Computed values

Calculations on the reaction Si-O + HCl → Si-Cl + H-O of one molecule with one Si-O bond in compacted amorphous SiO₂ (for one representative 1.63 Å Si–O bond, attacked Si coordinated by 4 O, leaving O by 2 Si, Si–O–Si angle 124°) with transition-state theory on r2SCAN+rVV10 (remark: not checked against measurements; the glass is a bond-switching model; the attacked bond doesn't fully break; no tunnelling or back reaction) yield a log10 of the prefactor in s⁻¹ (including the zero-point term, 900 °C) of 12.7.

With transition-state theory on r2SCAN+rVV10, we obtain for the reaction Sn-O + H2 → Sn-H + H-O of one molecule with one Sn-O bond in amorphous SnO2 (at one 2.03 Å bond picked as typical, with the attacked Sn bonded to 6 O, and the leaving O to 3 Sn at angles of 107° and 127° to the bond) (remark: not checked against measurements; a learned potential made the glass; reducing the cations instead may be far more favourable; the attacked bond doesn't fully break; no tunnelling or back reaction) a log10 of the prefactor in s⁻¹ (including the zero-point term, 25 °C) of 13.8, a log10 of the prefactor in s⁻¹ (including the zero-point term, 400 °C) of 13.1 and a log10 of the prefactor in s⁻¹ (including the zero-point term, 900 °C) of 12.9.

Calculations on the reaction Si-Si + H2 → Si-H + H-Si of one molecule with one Si-Si bond in Si-rich hydrogenated amorphous silicon nitride (a-SiN:H, 13 at.% H, Si₅₂N₅₆H₁₆ supercell) (one bond (d = 2.37 Å) picked for its low-lying product, attacked Si with 3 N and 1 Si neighbours, leaving Si with 3 N and 1 Si neighbours at 98°, 98°, 117° to the bond) with transition-state theory on r2SCAN+rVV10 (remark: not checked against measurements; the glass is a bond-switching model; the highest of 2 saddles; no tunnelling or back reaction) yield a log10 of the prefactor in s⁻¹ (including the zero-point term, 25 °C) of 9.3, a log10 of the rate constant in s⁻¹ (once the molecule is beside the bond, 400 °C) of -13.4, a log10 of the rate per bond in s⁻¹ (in equilibrium with the gas at 1 bar, 400 °C) of -18.0, a log10 of the prefactor in s⁻¹ (including the zero-point term, 400 °C) of 10.2, a log10 of the rate constant in s⁻¹ (once the molecule is beside the bond, 900 °C) of -3.2 and a log10 of the rate per bond in s⁻¹ (in equilibrium with the gas at 1 bar, 900 °C) of -7.6.

Calculations on the reaction Ta-N + CH3OH → Ta-OCH3 + H-N of one molecule with one Ta-N bond in vitreous Ta₃N₅ (local geometry of one bond selected for a low transition state: length 1.98 Å, Ta–N–Ta angles involving it 95° and 159°, 5 N nearest neighbours at the attacked Ta, 3 Ta at the leaving N) with transition-state theory on r2SCAN+rVV10 (remark: not checked against measurements; a learned potential made the glass; other bonds change too; includes the molecule's move from another atom, where it may react more easily; the attacked bond doesn't fully break; no tunnelling or back reaction) yield a log10 of the prefactor in s⁻¹ (including the zero-point term, 25 °C) of 14.6, a log10 of the prefactor in s⁻¹ (including the zero-point term, 400 °C) of 13.9 and a log10 of the prefactor in s⁻¹ (including the zero-point term, 900 °C) of 13.7.

Calculations on the reaction Si-O + HCl → Si-Cl + H-O of one molecule with one Si-O bond in vitreous Al₂SiO₅ (for one representative 1.61 Å Si–O bond, attacked Si coordinated by 4 O, leaving O by 2 Si, Si–O–Si angle 144°) with transition-state theory on r2SCAN+rVV10 (remark: not checked against measurements; a learned potential made the glass; other bonds change too; includes the molecule's move from another atom, where it may react more easily; rough, as the saddle's unstable mode wasn't resolved; no tunnelling or back reaction) yield a log10 of the prefactor in s⁻¹ (including the zero-point term, 25 °C) of 11.4, a log10 of the prefactor in s⁻¹ (including the zero-point term, 400 °C) of 12.2 and a log10 of the prefactor in s⁻¹ (including the zero-point term, 900 °C) of 12.5.

With transition-state theory on r2SCAN+rVV10, we obtain for the reaction Si-C + HBr → Si-Br + H-C of one molecule with one Si-C bond in hydrogen-free a-SiOC containing 9 at.% carbon (Si₄₂C₁₀O₆₄ cell) (one 1.97 Å bond chosen for a low-energy saddle point, first shell 2 O + 2 C around the attacked Si and 4 Si around the leaving C, whose remaining bonds make angles of 84°, 104° and 129° with that bond) (remark: not checked against measurements; the glass is a bond-switching model; no tunnelling or back reaction) a log10 of the prefactor in s⁻¹ (including the zero-point term, 25 °C) of 12.8, a log10 of the rate constant in s⁻¹ (once the molecule is beside the bond, 400 °C) of 2.2, a log10 of the rate per bond in s⁻¹ (in equilibrium with the gas at 1 bar, 400 °C) of -3.1, a log10 of the prefactor in s⁻¹ (including the zero-point term, 400 °C) of 12.4, a log10 of the rate constant in s⁻¹ (once the molecule is beside the bond, 900 °C) of 6.4 and a log10 of the rate per bond in s⁻¹ (in equilibrium with the gas at 1 bar, 900 °C) of 0.6.

With transition-state theory on r2SCAN+rVV10, we obtain for the reaction Si-C + HBr → Si-Br + H-C of one molecule with one Si-C bond in hydrogenated a-SiC containing 42 atom % H (Si₄₀C₄₄H₆₀ supercell) (at one 1.88 Å bond picked as typical, with the attacked Si bonded to 3 C and 1 Si, and the leaving C to 2 H and 2 Si at angles of 101°, 113° and 116° to the bond) (remark: not checked against measurements; the glass is a bond-switching model; other bonds change too; a higher saddle may lie on the way; no tunnelling or back reaction) a log10 of the prefactor in s⁻¹ (including the zero-point term, 900 °C) of 13.5.

Calculations on the reaction Si-C + CH3OH → Si-OCH3 + H-C of one molecule with one Si-C bond in amorphous SiOCN with 11% H (modelled as Si40O40N18C10H14) (at one 1.88 Å bond picked as typical, with the attacked Si bonded to 2 O, 1 N and 1 C, and the leaving C to 2 H and 2 Si at angles of 106°, 106° and 129° to the bond) with transition-state theory on r2SCAN+rVV10 (remark: not checked against measurements; the glass is a bond-switching model; no tunnelling or back reaction) yield a log10 of the prefactor in s⁻¹ (including the zero-point term, 900 °C) of 13.4.

Calculations on the reaction Ge-O + HBr → Ge-Br + H-O of one molecule with one Ge-O bond in vitreous GeO₂ (for one representative 1.75 Å Ge–O bond, attacked Ge coordinated by 4 O, leaving O by 2 Ge, Ge–O–Ge angle 135°) with transition-state theory on r2SCAN+rVV10 (remark: not checked against measurements; a learned potential made the glass; other bonds change too; the highest of 2 saddles; rough, as the saddle's unstable mode wasn't resolved; the attacked bond doesn't fully break; no tunnelling or back reaction) yield a log10 of the prefactor in s⁻¹ (including the zero-point term, 900 °C) of 10.3.

With transition-state theory on r2SCAN+rVV10, we obtain for the reaction Hf-O + H2 → Hf-H + H-O of one molecule with one Hf-O bond in amorphous Hf2Si2O5N2 (at one 2.33 Å bond picked as typical, with the attacked Hf bonded to 5 O and 2 N, and the leaving O to 1 Si and 2 Hf at angles of 87° and 108° to the bond) (remark: not checked against measurements; a learned potential made the glass; includes the molecule's move from another atom, where it may react more easily; the attacked bond doesn't fully break; no tunnelling or back reaction) a log10 of the prefactor in s⁻¹ (including the zero-point term, 25 °C) of 13.8, a log10 of the prefactor in s⁻¹ (including the zero-point term, 400 °C) of 13.2 and a log10 of the prefactor in s⁻¹ (including the zero-point term, 900 °C) of 13.0.

With transition-state theory on r2SCAN+rVV10, we obtain for the reaction B-O + CH3OH → B-OCH3 + H-O of one molecule with one B-O bond in BPSG with an atomic ratio B:P:Si = 3:2:14 (modeled as Si₂₈B₆P₄O₇₅) (one site chosen for a low-lying TS, bond length 1.38 Å, attacked B neighbors: 3 O, leaving O neighbors: 1 B + 1 Si, B–O–Si angle: 127°) (remark: not checked against measurements; the glass is a bond-switching model; no tunnelling or back reaction) a log10 of the prefactor in s⁻¹ (including the zero-point term, 900 °C) of 12.9.